First-principles data

interstitial H in a non-crystalline In-Ga-Zn mixed oxide (In:Ga:Zn = 1:4:1 by moles of metal), number of atoms: 174, sample index: 6 by r2SCAN + transition-state theory (remark: a learned potential made the glass; not checked against measurements) -> ratio of the proton's diffusivity to the deuteron's (at 100 °C) 1.4, ratio of the proton's diffusivity to the deuteron's (at 300 °C) 1.3, ratio of the proton's diffusivity to the deuteron's (at 400 °C) 1.3